Simulation summary

Y4N2SeS2 (space group C2/m, monoclinic) by r2SCAN → per-atom electron population of the occupied S(3p) states 4.8, DOS-weighted average of E − E_VBM over occupied S 3p states -2.44 eV
NiGaIO6 (space group P-31c) by r2SCAN → per-atom electron population of the occupied Ni(3d) states 8.2, DOS-weighted average of E − E_VBM over occupied Ni 3d states -1.43 eV, per-atom electron population of the occupied Ga(4s) states 0.5, DOS-weighted average of E − E_VBM over occupied Ga 4s states -6.61 eV, per-atom electron population of the occupied Ga(4p) states 0.7, DOS-weighted average of E − E_VBM over occupied Ga 4p states -4.67 eV
PdAg2Au2 (space group P-1, triclinic) by r2SCAN → per-atom electron population of the occupied Pd(4d) states 9.5, palladium 4d band centre (filled states only, Fermi level at zero) -2.15 eV, per-atom electron population of the occupied Ag(4d) states 9.9, silver 4d band centre (filled states only, Fermi level at zero) -4.51 eV, per-atom electron population of the occupied Au(5d) states 9.8, gold 5d band centre (filled states only, Fermi level at zero) -4.21 eV
Sc4AlGe7 (space group I-4m2) by r2SCAN → per-atom electron population of the occupied Ge(4p) states 2.8, germanium 4p band centre (filled states only, Fermi level at zero) -2.94 eV
NbRh6Zn5 (space group Cmmm, orthorhombic) by r2SCAN → per-atom electron population of the occupied Nb(4d) states 4.0, niobium 4d band centre (filled states only, Fermi level at zero) -3.54 eV, per-atom electron population of the occupied Rh(4d) states 8.6, rhodium 4d band centre (filled states only, Fermi level at zero) -2.42 eV, per-atom electron population of the occupied Zn(3d) states 10, zinc 3d band centre (filled states only, Fermi level at zero) -6.96 eV
HfZrPtCu (space group Amm2, orthorhombic) by r2SCAN → per-atom electron population of the occupied Cu(3d) states 9.6, copper 3d band centre (filled states only, Fermi level at zero) -3.62 eV
PrLuO3 (space group Pnma, orthorhombic) by r2SCAN → per-atom electron population of the occupied O(2p) states 4.9, DOS-weighted average of E − E_VBM over occupied O 2p states -1.87 eV
RaAtBr (space group Pnma, orthorhombic) by r2SCAN+rVV10 → per-atom electron population of the occupied At(6p) states 5.7, DOS-weighted average of E − E_VBM over occupied At 6p states -0.97 eV, per-atom electron population of the occupied Br(4p) states 5.8, DOS-weighted average of E − E_VBM over occupied Br 4p states -2.02 eV
Y2Ir3AuSi4 (space group P-4m2, tetragonal) by r2SCAN → per-atom electron population of the occupied Y(4d) states 2.1, yttrium 4d band centre (filled states only, Fermi level at zero) -2.88 eV, per-atom electron population of the occupied Ir(5d) states 8.2, iridium 5d band centre (filled states only, Fermi level at zero) -3.40 eV, per-atom electron population of the occupied Au(5d) states 9.5, gold 5d band centre (filled states only, Fermi level at zero) -6.12 eV
Sr2In3Ge (space group Cm, monoclinic) by r2SCAN → per-atom electron population of the occupied Ge(4p) states 3.2, germanium 4p band centre (filled states only, Fermi level at zero) -2.49 eV
ordered CaRh2In0.5Ga1.5 (space group P-4m2, tetragonal) by r2SCAN → per-atom electron population of the occupied Ga(4s) states 1.2, gallium 4s band centre (filled states only, Fermi level at zero) -6.72 eV, per-atom electron population of the occupied Ga(4p) states 2.2, gallium 4p band centre (filled states only, Fermi level at zero) -2.88 eV
Rb4Ce3PuSe8 (space group R-3m, rhombohedral) by r2SCAN+rVV10 → per-atom electron population of the occupied Rb(4p) states 6.0, DOS-weighted average of E − E_VBM over occupied Rb 4p states -11.68 eV, per-atom electron population of the occupied Ce(5d) states 1.7, per-atom electron population of the occupied Ce(4f) states 1.2, DOS-weighted average of E − E_VBM over occupied Ce 4f states -0.24 eV, per-atom electron population of the occupied Pu(6d) states 2.0
La3Ag2Zn2Si4 (space group Immm) by r2SCAN → per-atom electron population of the occupied La(5d) states 2.3, lanthanum 5d band centre (filled states only, Fermi level at zero) -2.53 eV, per-atom electron population of the occupied La(4f) states 0.2, lanthanum 4f band centre (filled states only, Fermi level at zero) -1.92 eV, per-atom electron population of the occupied Ag(4d) states 9.7, silver 4d band centre (filled states only, Fermi level at zero) -5.72 eV
La3Zn3Sn2 (space group Cmcm, orthorhombic) by r2SCAN → per-atom electron population of the occupied Sn(5s) states 1.4, tin 5s band centre (filled states only, Fermi level at zero) -7.40 eV, per-atom electron population of the occupied Sn(5p) states 3.4, tin 5p band centre (filled states only, Fermi level at zero) -2.01 eV
Rb3KW2S8 (space group P-3m1) by r2SCAN+rVV10 → per-atom electron population of the occupied Rb(4p) states 6.0, DOS-weighted average of E − E_VBM over occupied Rb 4p states -10.11 eV, per-atom electron population of the occupied K(3p) states 6.0, DOS-weighted average of E − E_VBM over occupied K 3p states -12.81 eV, per-atom electron population of the occupied W(5d) states 4.6, per-atom electron population of the occupied S(3p) states 4.7
La5Rh3Al2 (space group I213) by r2SCAN → per-atom electron population of the occupied La(5d) states 2.2, lanthanum 5d band centre (filled states only, Fermi level at zero) -2.05 eV, per-atom electron population of the occupied La(4f) states 0.2, lanthanum 4f band centre (filled states only, Fermi level at zero) -1.80 eV, per-atom electron population of the occupied Rh(4d) states 8.3, rhodium 4d band centre (filled states only, Fermi level at zero) -2.76 eV